Computed values

crystal; symmetry; theory; remark; result
tetragonal ordered SrSe₀.₈Te₀.₂; I4/m, no. 87; PBEsol; -; "modulus of rigidity (Hill average) 27.23 GPa; E_VRH 67.39 GPa; C11 92.63 GPa; C12 22.69 GPa; C13 13.55 GPa"
tetragonal TlPb₂F₅ (thallium lead fluoride); I4/mmm, no. 139; r²SCAN+rVV10; -; atomic volume 17.6 Å3/atom
CdHfRh4Zn2; P4/mmm; MS-PBEl; doubtful: it includes the strain energy of another functional's geometry; E_f -0.55 eV per atom
cubic BeHg₃S₄ (beryllium mercury sulfide); P-43m, no. 215; r2SCAN; -; me* 0.11 m₀